Simulation summary

1. gas-phase reaction of W(CO)5 with N2H4 giving the oxidative-addition product W(NH2)2(CO)5: ωB97X-D3(BJ) (remark: a species has a lower, rearranged form) reaction entropy at 298 K and 1 bar -158.1 J/(mol K), zero-point contribution to the reaction enthalpy -6.1 kJ/mol
2. face-centered cubic Ag, single vacancy complexed with substitutional Pd (VAg–PdAg), in the most stable geometry along its diffusion pathway: PBEsol (remark: a rival form or path lies close; this method missed its lab check) relaxation volume -7.9 Å³
3. β-Ga2O3 (C2/m) with Sn on 2.5% of the Ga sites (9.5×10²⁰ cm⁻³), periodic array of neutral dopants, site beside 6 O, at the undoped r2SCAN lattice, no spin-orbit coupling: LAK on r2SCAN geometries (remark: the same calculation in HSE06 missed its lab check) optical effective mass along a (undoped host with as many electrons in rigid bands) 0.436 m_e, optical effective mass along b (undoped host with as many electrons in rigid bands) 0.425 m_e, optical effective mass normal to a and b (undoped host with as many electrons in rigid bands) 0.419 m_e
4. Zn and Ta co-doped wurtzite AlN (33.3% and 16.7% of cation sites, respectively), fully relaxed, one Al24Zn16Ta8N48 SQS, uniform switching through the layered hexagonal (P6_3/mmc) structure: r2SCAN+rVV10 mean travel of the anions relative to the cations 1.129 Å, effective charge of an anion over its travel -2.98 e
5. reaction HfHCl3(g) + e⁻ → HfCl3⁺(g) + H⁻(g) + e⁻: B2GP-PLYP-D3(BJ)//ωB97X-D3(BJ) (remark: not checked against measurements) thermochemical threshold energy at 0 K 10.44 eV
6. S at the Rh(111)/α-quartz SiO2(0001) coincidence interface with O-terminated SiO2, one impurity atom per 0.81 nm², near-coincidence match of 13:4 surface cells, in-plane rotation 13.9°, misfit accommodated by straining SiO2 -1.5% and -1.5%: RPBE (remark: the same calculation in r2SCAN missed its lab check; an idealized interface, with no sites tried inside the SiO2; the fracture surfaces are metastable; the bare oxygen-rich face may have a lower form) Rice-Wang change in the work of separation per solute atom (negative if embrittling) (solute on the Rh fracture surface) -2.71 eV
7. the gas-phase reaction Hf(NH2)(OMe)3 → Hf(OMe)3 + NH2: ωB97M-V//PBE0-D3(BJ) (remark: not checked against measurements) bond dissociation enthalpy at 298 K 431.0 kJ/mol, Gibbs energy of reaction at 298 K and 1 bar 380 kJ/mol, Gibbs energy of reaction at 500 K and 1 bar 344 kJ/mol, Gibbs energy of reaction at 700 K and 1 bar 308 kJ/mol
8. La-doped wurtzite Ga0.75Sc0.25N with La on 2.08% of cation sites, fully relaxed, single Ga35Sc12LaN48 SQS: r2SCAN+rVV10 (remark: not checked against measurements) lattice constant a 3.282 Å, lattice constant c 5.214 Å
9. Si(nPr)Cl3 adsorbed on amorphous HfO2 with 6.7 OH per nm², intact molecule, surface coverage 0.84 nm^-2: r2SCAN+rVV10 (remark: one small patch, and a learned potential made the glass; at best metastable, as a reacted form is lower in r2SCAN+rVV10) deformation energy of the surface 0.02 eV, deformation energy of the adsorbate 0.02 eV, interaction energy of the deformed adsorbate and surface -0.96 eV, nonlocal dispersion term of the adsorption energy -0.55 eV
10. clean Mo(110), ordered monolayer of the phosphonic acid C11H23O3P (R-PO(OH)2 → RPO3H* + ½ H2, R = undec-10-enyl), 2-molecule cell, 4.09 molecules/nm²: BEEF-vdW on rev-vdW-DF2 geometries (remark: not checked against measurements) reaction energy per molecule (from the uncoated surface and the gas, negative if favourable) -2.92 eV, work function of the uncoated surface 4.80 eV
11. Al(dmap)Cl adsorbed on Al/Ni-terminated NiAl(110), dmap: 1-dimethylamino-2-propoxide: optB88-vdW//rev-vdW-DF2 (remark: the same calculation in rev-vdW-DF2 missed its lab check) formation energy (against Al(s), CH4(g), H2O(g), NH3(g), HCl(g) and H2(g)) -0.40 eV
12. a-SiO2 (4.1 OH/nm²), reaction O-H* + Ru(tmm)(CO)3 → O-Ru(CO)3(tmm·H)* (Ru(tmm)(CO)3 = tricarbonyl(trimethylenemethane)ruthenium) at a full inhibitor layer of (tert-butyl)(dimethylamino)dimethylsilane (bound by SiMe2(tBu)(NMe2) + H* → SiC6H15* + C2H7N; 2.1 per nm²), supercell area of 1.45 nm²: rev-vdW-DF2//r2SCAN+rVV10 (remark: not checked against measurements; from a constrained structure, not a true saddle; one patch of a glass that a learned potential made; the slab has a lower form) transition-state energy (relative to the separated reactants) 1.21 eV, activation barrier (from the adsorbed state) 1.79 eV, shift of the transition-state energy by the inhibitor (inhibited less uninhibited surface, each at its best site) 0.97 eV
13. the reaction cyclo[CCHCHCHCHCH]* → CHCHCHCCHCH* on Ru(10-11): rev-vdW-DF2 (remark: this method missed its lab check) activation barrier from the adsorbed reactant 1.07 eV
14. AlTi [P4/mmm], random substitution of titanium by aluminum, 6% of Ti sites, equivalent to 2.9 per 100 total lattice sites: PBEsol root-mean-square displacement of the atoms from their lattice sites 0.04 Å, largest principal strain against the perfect crystal at equal volume (in any cell, uncertain by up to 2 points) 0.4 %
15. bare C54 TiSi2(001) surface, reaction BuSH → C4H9S* + H* (by C-H scission; BuSH = butanethiol), supercell area of 1.57 nm²: optB88-vdW//r2SCAN+rVV10 (remark: r2SCAN+rVV10 missed its lab check on barriers; other bonds change too; the slab has a lower form) activation barrier (from the adsorbed state) 1.07 eV, transition-state energy (relative to the separated reactants) -0.36 eV
16. H-capped silicon (100)-(2×1) surface, one H on each atom of the dimers, reaction Si-H* + HfCpCl3 → Si-Cl* + HfH(C5H5)Cl2 (HfCpCl3 = trichloro(cyclopentadienyl)hafnium), supercell area of 1.18 nm²: r2SCAN+rVV10 (remark: this method missed its lab check on barriers) activation barrier (from the adsorbed state) 1.20 eV, transition-state energy (relative to the separated reactants) 0.73 eV
17. gas-phase dissociative electron attachment e⁻ + Mo(NtBu)F2 → Mo(NtBu)F + F⁻: r2SCAN-D4//ωB97X-D3(BJ) (remark: not checked against measurements) thermochemical threshold energy at 0 K 2.10 eV
18. the gas-phase dissociative ionization e⁻ + FeO(OH)2 → FeO(OH) + OH⁺ + 2 e⁻: r2SCAN-D4//ωB97X-D3(BJ) (remark: not checked against measurements; the double hybrid and the other functionals disagree; a ground state's spin is unsure) thermochemical threshold energy at 0 K 16.41 eV
19. HfF4 bulk phase [C2/c], etch reaction HfF4(s) + 2 CH3COOH(g) → HfF2(CH3COO)2(g) + 2 HF(g): r2SCAN+rVV10 overall reaction energy per atom removed 2.79 eV
20. clean Cu(111), surface Cu atom (bonded to 9 Cu, and to Al of the adsorbate; level with the adsorbate-free surface's top heavy atom; one of 2 alike) beside intact adsorbed AlMe2Cl, coverage 1.14 × 10¹⁴ cm⁻²: PBEsol ΔSCF on r2SCAN+rVV10 geometries (remark: its lab check passed, but had no case like this) core-level Cu 2p3/2 binding energy (from the Fermi level, calibrated to one measured line) 932.74 eV, core-level Cu 2p3/2 binding-energy shift (relative to the substrate's own line) -0.07 eV
21. gas-phase dissociative ionization e⁻ + SiCl3(OPh) → SiCl2(OPh)⁺ + Cl + 2 e⁻: r2SCAN-D4//ωB97X-D3(BJ) (remark: not checked against measurements) thermochemical threshold energy at 0 K 12.03 eV
22. SiH2Cl2 adsorbed on monolayer MoS2 (freestanding), intact molecule, surface coverage 0.72 nm^-2: r2SCAN+rVV10 deformation energy of the surface 0.00 eV, deformation energy of the adsorbate 0.00 eV, interaction energy of the deformed adsorbate and surface -0.32 eV, nonlocal dispersion term of the adsorption energy -0.24 eV, zero-point energy change on adsorption 0.01 eV, highest harmonic wavenumber of the adsorbate 2274 cm-1
23. hydroxylated monoclinic ZrO2(-111) facet bearing 4.5 bridging OH groups per square nanometer, tricarbonyl(2,3-dimethylbutadiene)ruthenium adsorbed, 1.33 nm² slab cell, gas phase at 10 Pa: transition-state theory on rev-vdW-DF2//r2SCAN+rVV10 (remark: not checked against measurements) log10 of the equilibrium fractional coverage by the intact molecule, ignoring reactions (250 °C) -7.8
24. amorphous InGaZnO4 of low density (5.24 g/cm³), O atom (bonded to 1 Ga and 2 Zn; 3.02 Å from the defect) at an O vacancy (charge +2; the missing O was bonded to 2 Ga and 1 Zn; nearest metals Ga at 2.3 Å, Ga at 2.8 Å, Zn at 3.4 Å and In at 4.0 Å): r2SCAN (remark: not checked against measurements; a learned potential made the glass; without the cell's charged background, about 0.2 eV higher per unit of positive charge; with the core hole its sign may differ) initial-state O 1s binding-energy shift (relative to its element's mean in the defect-free film) -0.24 eV, initial-state O 1s binding-energy shift (relative to the same atom without the defect) -0.10 eV